DFT results

crystal; symmetry; functional; conduction-band effective mass [mₑ]
Cs2NaLiZn2Se4; C222; r2SCAN; 0.23
monoclinic Rb2BiSbO4; C2; PBEsol+D3(BJ); 0.98